cubic Y2O3 [Ia-3], complex formed by a substitutional Ge impurity at the Y site and a substitutional Ge impurity at the Y site, charge -1, spin 1/2, on the Y site with 6 O at a mean 2.28 Å and the Y site with 6 O at a mean 2.28 Å, about C1 symmetry, nucleus: Y with 6 O at 2.22 to 2.32 Å, 3.83 Å from the atom with the most spin by r2SCAN on HSE06 geometries (remark: this charge is never the stable one; the isotropic part lacks core polarization) => isotropic ⁸⁹Y hyperfine coupling a -11.5 MHz, axial ⁸⁹Y hyperfine coupling b (A∥ = a + 2b) -1.21 MHz
HfZrO4 [Pc], complex formed by a substitutional Y impurity at the Hf site and a substitutional Ti impurity at the Hf site, polar orthorhombic phase, Hf and Zr in alternate (001) planes, charge 0, spin 1/2, about C1 symmetry, nucleus: Y with 7 O at 2.14 to 2.55 Å, part of the defect, 4.67 Å from the atom with the most spin by HSE06 (remark: hardly checked against measurements for such a metal; a lower, rearranged state exists; the isotropic part lacks core polarization) => isotropic ⁸⁹Y hyperfine coupling a -1.51 MHz, axial ⁸⁹Y hyperfine coupling b (A∥ = a + 2b) -0.94 MHz